We ran hybrid DFT (HSE06) on an undercoordinated C atom with three Si neighbours near the interface of 4H-SiC/SiO2 on the polar faces of the 4H-SiC (0.8 Å into the 4H-SiC from interface 2, the C face, (000-1), of 4H-SiC against SiO2, total charge -1, reaction: C-H + H in a bond of the channel → bare C + H2) (remark: one path at one site in one model; the bonds that change differ from those named; an end point may not be fully relaxed; more than one step, with one saddle converged; the reactants have a lower arrangement; this method missed its lab check) and found that its forward barrier height is 0.54 eV. We ran r2SCAN+rVV10 on a Si dangling bond (three O back bonds) near the SiO2/Si(001) interface (model 2) (2.6 Å into the amorphous SiO2 from interface 1, total charge 0, reaction: among the atoms of Si• + HCl, a step that breaks H-Cl and Si-H and forms Si-H and Si-Cl) (remark: one path at one site in one model; a more direct path may be much lower; not checked against measurements) and found that its forward barrier height is 1.21 eV and its reverse barrier is 0.72 eV. When a regular Zn-O bond near the interface of amorphous SiO2 on amorphous InGaZnO4 (0.6 Å into the amorphous SiO2 from interface 1, total charge 0, reaction: Zn-O + H2O → Zn-OH + H-O) is calculated with hybrid DFT (HSE06) (remark: one path at one site in one model; the bonds that change differ from those named; not checked against measurements), the forward barrier height is 2.12 eV, the reverse barrier is 0.28 eV and the reaction energy (negative = exothermic) is 1.83 eV.